First-principles data

We ran GGA-PBEsol on InLiO (P$\bar{4}$2m, no. 111) and found that its heat of formation is -1.0 eV/atom.

We ran MACE-MPA-0 (machine-learned potential) on ordered SnSe$_{0.25}$Te$_{1.75}$ (Pm, no. 6) (remark: doubtful: it includes the strain energy of another functional's geometry) and found that its heat of formation is -0.1 eV/atom.